When cubic MgO$_2$ is calculated with r²SCAN, the average linear thermal expansion coefficient at 1000 K is 11.8 ppm/°C and the average linear thermal expansion coefficient at 1300 K is 11.9 ppm/°C.

We ran r²SCAN+U on WZrO$_4$ (space group I4$_1$/amd) and found that its average linear thermal expansion coefficient at 100 K is 3.3 ppm/°C, its average linear thermal expansion coefficient at 200 K is 6.3 ppm/°C, its average linear thermal expansion coefficient at room temperature is 7.8 ppm/°C, its average linear thermal expansion coefficient at 400 K is 8.5 ppm/°C, its average linear thermal expansion coefficient at 500 K is 8.9 ppm/°C and its average linear thermal expansion coefficient at 700 K is 9.3 ppm/°C.

When ZrS (space group P4/nmm) is calculated with r²SCAN, the average linear thermal expansion coefficient at 100 K is 7.9 ppm/°C, the average linear thermal expansion coefficient at 200 K is 11.2 ppm/°C, the average linear thermal expansion coefficient at room temperature is 12.2 ppm/°C, the average linear thermal expansion coefficient at 400 K is 12.6 ppm/°C, the average linear thermal expansion coefficient at 500 K is 12.8 ppm/°C and the average linear thermal expansion coefficient at 700 K is 13.1 ppm/°C.

We ran r²SCAN on Cu3Au-type Pt$_3$Ni and found that its average linear thermal expansion coefficient at 100 K is 8.9 ppm/°C, its average linear thermal expansion coefficient at 200 K is 11.0 ppm/°C, its average linear thermal expansion coefficient at room temperature is 11.5 ppm/°C, its average linear thermal expansion coefficient at 400 K is 11.8 ppm/°C, its average linear thermal expansion coefficient at 500 K is 11.9 ppm/°C and its average linear thermal expansion coefficient at 700 K is 12.1 ppm/°C.

We ran r²SCAN on SnS2 (space group Fd-3m) and found that its average linear thermal expansion coefficient at 100 K is 4.9 ppm/°C, its average linear thermal expansion coefficient at 200 K is 8.2 ppm/°C, its average linear thermal expansion coefficient at room temperature is 9.2 ppm/°C, its average linear thermal expansion coefficient at 400 K is 9.6 ppm/°C, its average linear thermal expansion coefficient at 500 K is 9.8 ppm/°C and its average linear thermal expansion coefficient at 700 K is 9.9 ppm/°C.

We ran r²SCAN on ordered In$_{0.125}$Ga$_{0.875}$N (space group Cm) and found that its average linear thermal expansion coefficient at 200 K is 2.6 ppm/°C, its average linear thermal expansion coefficient at room temperature is 4.0 ppm/°C, its average linear thermal expansion coefficient at 400 K is 4.8 ppm/°C, its average linear thermal expansion coefficient at 500 K is 5.3 ppm/°C, its average linear thermal expansion coefficient at 700 K is 5.8 ppm/°C and its average linear thermal expansion coefficient at 1000 K is 6.1 ppm/°C.

We ran r²SCAN+rVV10 on chalcopyrite SnZnAs$_2$ and found that its average linear thermal expansion coefficient at 100 K is 3.2 ppm/°C, its average linear thermal expansion coefficient at 200 K is 5.8 ppm/°C, its average linear thermal expansion coefficient at room temperature is 6.5 ppm/°C, its average linear thermal expansion coefficient at 400 K is 6.8 ppm/°C, its average linear thermal expansion coefficient at 500 K is 6.9 ppm/°C and its average linear thermal expansion coefficient at 700 K is 7.0 ppm/°C.

When CoMo$_2$B$_2$ (space group Immm) is calculated with r²SCAN, the average linear thermal expansion coefficient at 1000 K is 7.4 ppm/°C and the average linear thermal expansion coefficient at 1300 K is 7.6 ppm/°C.